First-principles data

Mg2Ga2Te2S3 [P-3m1], wavelength: 1310 | HSE06 with independent particles, at 1310 nm | n at 1310 nm (HSE06, for ħω < direct Eg): 2.54 | HSE06 birefringence at 1310 nm (if below the direct band gap): 0.059